| Crystal | Case | Theory | Remark | Result |
|---|---|---|---|---|
| H-covered Si<sub>0.5</sub>Ge<sub>0.5</sub>(001)-2×1, coherently strained to Si (−2.0% in-plane strain) | reaction H* + H* → H2(g) (recombinative desorption) at the two atoms of one dimer (Si-H and Si-H), 2.36 nm² cell | ωB97M-V//r²SCAN+rVV10 | r2SCAN+rVV10 missed its lab check on barriers; one random arrangement of the alloy | reaction barrier 2.93 eV; reverse reaction barrier relative to the adsorbed product state 0.68 eV |
| bare GaN(000-1)-2×2 surface with Ga adatoms | reaction AlCl3(g) → AlCl2* + Cl* (dissociative adsorption; AlCl2 goes to the N rest atom and Cl to the Ga adatom) at an adatom and the nearest rest atom (bare Ga and bare N), 1.05 nm² cell | r²SCAN+rVV10 | this method missed its lab check on barriers | energy barrier measured from the adsorbed state 0.64 eV; E<sub>TS</sub> relative to separated reactants -3.84 eV; E<sub>a</sub>,rev 1.05 eV |